cubic perovskite calcium titanate; optB88-vdW (remark: doubtful: the result may have an error that comes from the set-up or the analysis; without LO-TO splitting); highest Γ-point phonon frequency: 599 cm-1
Ca4ZnO5 [I4], +5.4% shear strain between [001] and [110]; rigid-ion Morse (force field) (remark: without LO-TO splitting); highest Γ-point phonon frequency: 564 cm-1